Li2S4SnZn (Pmn21) by DFT-r2SCAN (remark: without LO-TO splitting) → highest zone-center phonon frequency 403 cm-1